Calculated properties

Task: estimate the HSE06 result for a neutral O-site vacancy (V<sub>O</sub>) (site 6 of 8) in magnesium cadmium zinc oxide Mg<sub>3</sub>Cd<sub>2</sub>Zn<sub>3</sub>O<sub>8</sub> in P3m1, #156 (64-atom cell, from the pure elements).
Answer: formation energy 4.16 eV

Task: estimate the r2SCAN result for a neutral Fe-site vacancy (V<sub>Fe</sub>) (site 1 of 6) in intermetallic MnFe<sub>9</sub>CoPt in P4mm, #99 (24-atom cell, from the pure elements).
Answer: formation energy 2.23 eV

Task: estimate the optB88-vdW result for a neutral Te vacancy (next to 1 Au and 3 Ni) in AuNi5Te8 in I-4m2 (28-atom cell, from the pure elements) (remark: doubtful: it includes the strain energy of another functional's geometry).
Answer: formation energy 1.16 eV

Q: What does SCAN+rVV10 give for a neutral Sb vacancy in Ag6SnSb in P4/mmm (32-atom cell, from the pure elements) (remark: doubtful: it includes the strain energy of another functional's geometry)?
A: The formation energy is 1.29 eV.

Q: What does r2SCAN give for a neutral Al-site vacancy (V<sub>Al</sub>) (12-fold site) in niobium chromium aluminum carbide Nb<sub>3</sub>CrAl<sub>2</sub>C<sub>2</sub> in P3m1, #156 (32-atom cell, from the pure elements)?
A: The formation energy is 3.38 eV.

Task: estimate the HSE06 result for a neutral N vacancy in NbMoN2 in P-6m2 (36-atom cell, from the pure elements) (remark: doubtful: it includes the strain energy of another functional's geometry).
Answer: formation energy 1.25 eV

Q: What does vdW-DF3-opt1 give for a neutral niobium vacancy (VNb) in ordered Ta₀.₅Nb₀.₅CuAl in Amm2 (36-site supercell, all Δμ = 0 relative to the elemental phases) (remark: doubtful: it includes the strain energy of another functional's geometry)?
A: The formation energy is 3.06 eV.

Task: estimate the r2SCAN-L result for a neutral Pt-site vacancy (V<sub>Pt</sub>) in intermetallic WRu<sub>2</sub>Pt in P4/mmm, #123 (32-atom cell, from the pure elements) (remark: doubtful: it includes the strain energy of another functional's geometry).
Answer: formation energy 3.32 eV

Task: estimate the rev-vdW-DF2 result for a neutral native Ag interstitial (Ag<sub>i</sub>) in silver tin indium telluride AgSn<sub>2</sub>InTe<sub>4</sub> in P2/m, #10 (32-atom cell, from the pure elements) (remark: doubtful: it includes the strain energy of another functional's geometry).
Answer: formation energy 1.27 eV

Task: estimate the r2SCAN result for a neutral Ru-on-vanadium antisite (Ru<sub>V</sub>) in intermetallic VRuCoPt in Pmmm, #47 (32-atom cell, from the pure elements).
Answer: formation energy 2.22 eV

Task: estimate the PET-OMAD-S (machine-learned potential) result for a neutral Sb-site vacancy (V<sub>Sb</sub>) (site 3 of 6) in Sb<sub>6</sub>Se<sub>2</sub>Te<sub>7</sub> in Cm, #8 (45-atom cell, from the pure elements) (remark: doubtful: it includes the strain energy of another functional's geometry).
Answer: formation energy 1.40 eV

Q: What does r2SCAN give for a neutral Ge-on-Hf antisite (Ge<sub>Hf</sub>) in HfZrGe<sub>2</sub>O<sub>8</sub> in Pm, #6 (48-atom cell, from the pure elements) (remark: doubtful: two programs disagree under PBEsol)?
A: The formation energy is 6.13 eV.

Task: estimate the PBEsol result for a neutral native La interstitial (La<sub>i</sub>) in La<sub>5</sub>CSe<sub>4</sub> in I4, #79 (40-atom cell, from the pure elements).
Answer: formation energy 2.76 eV

Task: estimate the HSE06 result for a neutral Ga-on-Ir antisite (Ga<sub>Ir</sub>) in intermetallic BaIrGa<sub>6</sub> in P4/mmm, #123 (32-atom cell, from the pure elements) (remark: doubtful: it includes the strain energy of another functional's geometry).
Answer: formation energy 1.09 eV

Task: estimate the rVV10 result for a neutral native Se interstitial (Se<sub>i</sub>) in In<sub>5</sub>Ga<sub>3</sub>Se<sub>7</sub>S in P1, #1 (32-atom cell, from the pure elements).
Answer: formation energy 1.80 eV

Q: What does r2SCAN give for a neutral Co vacancy (site 4 of 7) in Ir5Co7 in Pmm2 (48-atom cell, Ir-rich)?
A: The formation energy is 1.78 eV.

Task: estimate the PET-OMat-S (machine-learned potential) result for a neutral Sc-on-V antisite in ScV4Al8 in I4/mmm (26-atom cell, from the pure elements).
Answer: formation energy 0.68 eV

Q: What does PBEsol give for a neutral Ta vacancy (site 1 of 2) in Ta2Mo3CrC6 in P3m1 (48-atom cell, from the pure elements)?
A: The formation energy is 4.75 eV.

Task: estimate the PBEsol result for a neutral W vacancy (12-fold site) in a sheet of WSTe (36-atom cell, from the pure elements).
Answer: formation energy 3.94 eV

Task: estimate the PBEsol result for a neutral Sn-site vacancy (V<sub>Sn</sub>) in intermetallic Fe<sub>3</sub>GaSn<sub>2</sub> in P6/mmm, #191 (36-atom cell, from the pure elements) (remark: doubtful).
Answer: formation energy 2.53 eV

Q: What does MACE-MPA-0 (machine-learned potential) give for a neutral P-on-In antisite (next to 4 P) in In2Al4P5Sb in P3m1 (36-atom cell, from the pure elements)?
A: The formation energy is 1.53 eV.

Task: estimate the vdW-DF2 result for a neutral Cu vacancy (next to 4 Al, 3 Cu and 4 Ir) in Ir2Cu3Al3 in P3m1 (32-atom cell, from the pure elements) (remark: doubtful: it includes the strain energy of another functional's geometry).
Answer: formation energy -0.70 eV

Task: estimate the MACE-MPA-0 (machine-learned potential) result for a neutral Nb-site vacancy (V<sub>Nb</sub>) in NbSi<sub>7</sub>C<sub>8</sub> in P-4m2, #115 (64-atom cell, from the pure elements).
Answer: formation energy 3.53 eV

Q: What does PBEsol give for a neutral H interstitial defect (H<sub>i</sub>) in Sc<sub>4</sub>AsSb<sub>3</sub> in Cmmm, #65 (32-atom cell, from the pure elements)?
A: The formation energy is 0.76 eV.

Task: estimate the rVV10 result for a neutral Sb-on-S antisite in SbSBr in Pnma (24-atom cell, from the pure elements).
Answer: formation energy 1.96 eV

Task: estimate the r2SCAN result for a neutral Ni vacancy in CrPtPdNi in F222 (32-atom cell, from the pure elements) (remark: doubtful: it includes the strain energy of another functional's geometry).
Answer: formation energy 0.84 eV

Task: estimate the r2SCAN+rVV10 result for a neutral Bi-site vacancy (V<sub>Bi</sub>) in intermetallic Cs<sub>2</sub>LiBi in Cmcm, #63 (32-atom cell, from the pure elements).
Answer: formation energy 3.28 eV

Task: estimate the HSE06 result for a neutral B interstitial defect (B<sub>i</sub>) in intermetallic Ag<sub>6</sub>Cu<sub>5</sub>Al in Amm2, #38 (36-atom cell, from the pure elements) (remark: doubtful: it includes the strain energy of another functional's geometry).
Answer: formation energy 1.81 eV

Q: What does PBEsol give for a neutral H interstitial defect (H<sub>i</sub>) in platinum telluride Pt<sub>3</sub>Te<sub>8</sub> in R-3, #148 (33-atom cell, Te-rich)?
A: The formation energy is 0.54 eV.

Task: estimate the r2SCAN+SOC result for a neutral Se-site vacancy (V<sub>Se</sub>) (site 1 of 5) in SnGe<sub>7</sub>Se<sub>7</sub>Te in Pmm2, #25 (32-atom cell, from the pure elements) (remark: doubtful: it includes the strain energy of another functional's geometry).
Answer: formation energy 2.90 eV

Q: What does OFR2 give for a neutral Ga-on-Al antisite (Ga<sub>Al</sub>) (next to 2 P and 2 Sb) in Ga<sub>3</sub>Al<sub>2</sub>P<sub>4</sub>Sb in Imm2, #44 (50-atom cell, from the pure elements) (remark: doubtful: it includes the strain energy of another functional's geometry)?
A: The formation energy is 0.21 eV.

Task: estimate the r2SCAN result for a neutral Zr vacancy in Zr4Ru in I4/m (25-atom cell, Ru-rich).
Answer: formation energy 2.18 eV